DFT results

With GGA-PBEsol, we obtain for B4BiAsSb2 in Amm2 (+1.6% biaxial strain in the (001) plane) a strong optical absorption onset E_onset at 10 μm⁻¹ of 2.417 eV, a 589 nm reflectivity of 38.62 %, a refractive index at a wavelength of 589 nm of 4.280, an extinction coefficient at 589 nm of 0.122, a refractive index at a wavelength of 193 nm of 1.375 and an extinction coefficient at 193 nm of 3.170. Calculations on ordered Ga0.5Al0.5Sb0.5As0.5 in Pmm2 with GGA-PBEsol yield a strong optical absorption onset E_onset at 10 μm⁻¹ of 1.640 eV, a 589 nm reflectivity of 40.56 %, a refractive index at a wavelength of 589 nm of 4.212, an extinction coefficient at 589 nm of 1.086, a refractive index at a wavelength of 193 nm of 0.839 and an extinction coefficient at 193 nm of 2.383. Calculations on wolframite NbInO4 (+1.5% uniaxial strain along [010]) with evGW@r2SCAN yield a strong optical absorption onset E_onset at 10 μm⁻¹ of 5.795 eV, a 589 nm reflectivity of 12.52 %, a refractive index at a wavelength of 589 nm of 2.095, an extinction coefficient at 589 nm of 0.000, a refractive index at a wavelength of 193 nm of 3.216 and an extinction coefficient at 193 nm of 0.806. With GGA-PBEsol, we obtain for NaSc2NbO6 in R3 a strong optical absorption onset E_onset at 10 μm⁻¹ of 3.895 eV, a 589 nm reflectivity of 15.81 %, a refractive index at a wavelength of 589 nm of 2.320, an extinction coefficient at 589 nm of 0.000, a refractive index at a wavelength of 193 nm of 2.102 and an extinction coefficient at 193 nm of 1.271. Calculations on AgInOS in P21/c with GW (G0W0 from r2SCAN) yield a strong optical absorption onset E_onset at 10 μm⁻¹ of 2.822 eV, a 589 nm reflectivity of 21.22 %, a refractive index at a wavelength of 589 nm of 2.658, an extinction coefficient at 589 nm of 0.341, a refractive index at a wavelength of 193 nm of 2.090 and an extinction coefficient at 193 nm of 1.602. Calculations on the yttrium zinc tin oxide Y2ZnSnO6 in C2/m (at 7.5 GPa) with r²SCAN yield a strong optical absorption onset E_onset at 10 μm⁻¹ of 5.322 eV, a 589 nm reflectivity of 12.08 %, a refractive index at a wavelength of 589 nm of 2.065, an extinction coefficient at 589 nm of 0.000, a refractive index at a wavelength of 193 nm of 2.792 and an extinction coefficient at 193 nm of 0.746. With GGA-PBEsol, we obtain for InAl5SbAs5 in P3m1 (at 2 GPa) a strong optical absorption onset E_onset at 10 μm⁻¹ of 2.487 eV, a 589 nm reflectivity of 35.64 %, a refractive index at a wavelength of 589 nm of 3.951, an extinction coefficient at 589 nm of 0.207, a refractive index at a wavelength of 193 nm of 1.095 and an extinction coefficient at 193 nm of 2.550. Calculations on rhombohedral double perovskite BiBa2SbO6 (+1% biaxial strain in the (0001) plane, other dimensions held) with GW (G0W0 from HSE06) yield a strong optical absorption onset E_onset at 10 μm⁻¹ of 4.451 eV, a 589 nm reflectivity of 13.19 %, a refractive index at a wavelength of 589 nm of 2.140, an extinction coefficient at 589 nm of 0.000, a refractive index at a wavelength of 193 nm of 2.268 and an extinction coefficient at 193 nm of 1.036. With HSE06, we obtain for K6OSe2 in P-3m1 (+1.5% shear strain between [1-100] and [0001]) a strong optical absorption onset E_onset at 10 μm⁻¹ of 3.860 eV, a 589 nm reflectivity of 10.16 %, a refractive index at a wavelength of 589 nm of 1.936, an extinction coefficient at 589 nm of 0.000, a refractive index at a wavelength of 193 nm of 1.990 and an extinction coefficient at 193 nm of 1.518. With LAK, we obtain for SbInO3 in Pnma a strong optical absorption onset E_onset at 10 μm⁻¹ of 3.187 eV, a 589 nm reflectivity of 16.75 %, a refractive index at a wavelength of 589 nm of 2.385, an extinction coefficient at 589 nm of 0.000, a refractive index at a wavelength of 193 nm of 2.262 and an extinction coefficient at 193 nm of 1.195. Calculations on BaSrTl2I6 in R3 with r²SCAN yield a strong optical absorption onset E_onset at 10 μm⁻¹ of 4.181 eV, a 589 nm reflectivity of 12.10 %, a refractive index at a wavelength of 589 nm of 2.067, an extinction coefficient at 589 nm of 0.000, a refractive index at a wavelength of 193 nm of 1.510 and an extinction coefficient at 193 nm of 1.390. Calculations on ZrSe3 in P21/m (+3% biaxial strain in the (001) plane) with LAK yield a strong optical absorption onset E_onset at 10 μm⁻¹ of 2.094 eV, a 589 nm reflectivity of 32.23 %, a refractive index at a wavelength of 589 nm of 3.554, an extinction coefficient at 589 nm of 0.486, a refractive index at a wavelength of 193 nm of 1.577 and an extinction coefficient at 193 nm of 2.157. With r²SCAN, we obtain for PdK2H3Cl in Amm2 a strong optical absorption onset E_onset at 10 μm⁻¹ of 2.874 eV, a 589 nm reflectivity of 11.19 %, a refractive index at a wavelength of 589 nm of 2.005, an extinction coefficient at 589 nm of 0.000 and an extinction coefficient at 193 nm of 0.763. Calculations on the calcium titanium oxide CaTi2O5 in P-1 with r²SCAN yield a strong optical absorption onset E_onset at 10 μm⁻¹ of 3.659 eV, a 589 nm reflectivity of 16.05 %, a refractive index at a wavelength of 589 nm of 2.337, an extinction coefficient at 589 nm of 0.000, a refractive index at a wavelength of 193 nm of 2.132 and an extinction coefficient at 193 nm of 1.226. With B1WC, we obtain for AgGaO2 in Pna21 a strong optical absorption onset E_onset at 10 μm⁻¹ of 3.501 eV, a 589 nm reflectivity of 12.52 %, a refractive index at a wavelength of 589 nm of 2.057, an extinction coefficient at 589 nm of 0.245, a refractive index at a wavelength of 193 nm of 1.997 and an extinction coefficient at 193 nm of 0.547. With r²SCAN, we obtain for Al4SiO4 in Cmc2_1 a strong optical absorption onset E_onset at 10 μm⁻¹ of 4.049 eV, a 589 nm reflectivity of 12.89 %, a refractive index at a wavelength of 589 nm of 2.120, an extinction coefficient at 589 nm of 0.000, a refractive index at a wavelength of 193 nm of 1.523 and an extinction coefficient at 193 nm of 1.594. With HSE06, we obtain for Sr2ZnPBi in Cmc2_1 (at 4 GPa) a strong optical absorption onset E_onset at 10 μm⁻¹ of 2.035 eV, a 589 nm reflectivity of 35.24 %, a refractive index at a wavelength of 589 nm of 3.842, an extinction coefficient at 589 nm of 0.536, a refractive index at a wavelength of 193 nm of 1.392 and an extinction coefficient at 193 nm of 1.994. With LAK, we obtain for H4CuO2F2 in C2/m a strong optical absorption onset E_onset at 10 μm⁻¹ of 5.377 eV, a 589 nm reflectivity of 4.985 %, a refractive index at a wavelength of 589 nm of 1.575, an extinction coefficient at 589 nm of 0.019, a refractive index at a wavelength of 193 nm of 1.404 and an extinction coefficient at 193 nm of 0.198. When H4CuO2F2 (C2/m) is measured, the refractive index is 1.534 (monoclinic, at 589 nm, greatest principal value). With vdW-DF2, we obtain for ordered Hf0.5Ti0.5GeO4 in I-4 (+1.6% biaxial strain in the (001) plane) a strong optical absorption onset E_onset at 10 μm⁻¹ of 2.405 eV, a 589 nm reflectivity of 23.02 %, a refractive index at a wavelength of 589 nm of 2.845, an extinction coefficient at 589 nm of 0.007, a refractive index at a wavelength of 193 nm of 1.966 and an extinction coefficient at 193 nm of 1.166. With r2SCAN+D3(BJ), we obtain for the zirconium platinum sulfide Zr2PtS6 in P-31m a strong optical absorption onset E_onset at 10 μm⁻¹ of 1.718 eV, a 589 nm reflectivity of 39.31 %, a refractive index at a wavelength of 589 nm of 3.747, an extinction coefficient at 589 nm of 1.471, a refractive index at a wavelength of 193 nm of 1.827 and an extinction coefficient at 193 nm of 1.688. With SOGGA, we obtain for ordered Mg0.5Cd0.5Se in Amm2 (+1% biaxial strain in the (100) plane) a strong optical absorption onset E_onset at 10 μm⁻¹ of 2.816 eV, a 589 nm reflectivity of 21.64 %, a refractive index at a wavelength of 589 nm of 2.721, an extinction coefficient at 589 nm of 0.205, a refractive index at a wavelength of 193 nm of 2.353 and an extinction coefficient at 193 nm of 2.000. With HSE06, we obtain for AlGa2B2N5 in Imm2 (+1.8% shear strain between [010] and [001]) a strong optical absorption onset E_onset at 10 μm⁻¹ of 5.557 eV, a 589 nm reflectivity of 13.83 %, a refractive index at a wavelength of 589 nm of 2.184, an extinction coefficient at 589 nm of 0.000, a refractive index at a wavelength of 193 nm of 2.701 and an extinction coefficient at 193 nm of 0.362. Calculations on the indium tungsten nitride InWN3 in Pmc2_1 (+2% biaxial strain in the (001) plane) with r2SCANh yield a strong optical absorption onset E_onset at 10 μm⁻¹ of 2.506 eV, a 589 nm reflectivity of 35.70 %, a refractive index at a wavelength of 589 nm of 3.965, an extinction coefficient at 589 nm of 0.116, a refractive index at a wavelength of 193 nm of 2.064 and an extinction coefficient at 193 nm of 1.792. Calculations on Bi2VAsO8 in I-4 with SCAN yield a strong optical absorption onset E_onset at 10 μm⁻¹ of 2.870 eV, a 589 nm reflectivity of 20.61 %, a refractive index at a wavelength of 589 nm of 2.663, an extinction coefficient at 589 nm of 0.000, a refractive index at a wavelength of 193 nm of 2.474 and an extinction coefficient at 193 nm of 1.532. Calculations on the potassium zirconium oxide K2Zr2O5 in C2/m (on the lattice of K2Ti2O5) with GGA-PBEsol yield a strong optical absorption onset E_onset at 10 μm⁻¹ of 4.951 eV, a 589 nm reflectivity of 10.68 %, a refractive index at a wavelength of 589 nm of 1.971, an extinction coefficient at 589 nm of 0.000, a refractive index at a wavelength of 193 nm of 2.523 and an extinction coefficient at 193 nm of 0.890. Calculations on Kr in Fm-3m (at 2 GPa) with HISS yield a strong optical absorption onset E_onset at 10 μm⁻¹ of 10.07 eV, a 589 nm reflectivity of 4.181 %, a refractive index at a wavelength of 589 nm of 1.514, an extinction coefficient at 589 nm of 0.000, a refractive index at a wavelength of 193 nm of 1.607 and an extinction coefficient at 193 nm of 0.000. Experiment gives Kr (solid, Fm-3m) at ambient pressure a refractive index of 1.367 (at 589 nm, 67 K). Calculations on the rubidium magnesium bismuth chloride RbMgBiCl6 in P312 with HSE06 yield a strong optical absorption onset E_onset at 10 μm⁻¹ of 5.117 eV, a 589 nm reflectivity of 7.652 %, a refractive index at a wavelength of 589 nm of 1.765, an extinction coefficient at 589 nm of 0.000, a refractive index at a wavelength of 193 nm of 2.226 and an extinction coefficient at 193 nm of 0.678. With TPSS, we obtain for CsCl-type SrTe (at 2 GPa) a strong optical absorption onset E_onset at 10 μm⁻¹ of 1.829 eV, a 589 nm reflectivity of 29.76 %, a refractive index at a wavelength of 589 nm of 3.248, an extinction coefficient at 589 nm of 0.673, a refractive index at a wavelength of 193 nm of 1.665 and an extinction coefficient at 193 nm of 2.313. Experimentally, SrTe (Fm-3m) at ambient pressure has a refractive index of 2.367 (at 656 nm). Calculations on the manganese molybdenum oxide Mn3MoO6 in R-3 with HSE06 yield a strong optical absorption onset E_onset at 10 μm⁻¹ of 1.440 eV, a refractive index at a wavelength of 193 nm of 1.895 and an extinction coefficient at 193 nm of 0.832. Calculations on the strontium lead telluride SrPb2Te3 in P-3m1 (on the lattice of SrCa2Te3) with GGA-PBEsol yield a strong optical absorption onset E_onset at 10 μm⁻¹ of 1.810 eV, a 589 nm reflectivity of 51.33 %, a refractive index at a wavelength of 589 nm of 5.708, an extinction coefficient at 589 nm of 1.384, a refractive index at a wavelength of 193 nm of 1.081 and an extinction coefficient at 193 nm of 1.465. With HSE06, we obtain for the magnesium lead phosphide MgPbP2 in I-42d (+0.8% uniaxial strain along [001]) a strong optical absorption onset E_onset at 10 μm⁻¹ of 2.031 eV, a 589 nm reflectivity of 36.80 %, a refractive index at a wavelength of 589 nm of 3.981, an extinction coefficient at 589 nm of 0.621, a refractive index at a wavelength of 193 nm of 1.787 and an extinction coefficient at 193 nm of 2.431. With DD-r2SCANH, we obtain for the lithium barium niobium oxide LiBa4Nb3O12 in Im-3m a strong optical absorption onset E_onset at 10 μm⁻¹ of 4.872 eV, a 589 nm reflectivity of 13.09 %, a refractive index at a wavelength of 589 nm of 2.134, an extinction coefficient at 589 nm of 0.000, a refractive index at a wavelength of 193 nm of 2.437 and an extinction coefficient at 193 nm of 0.689.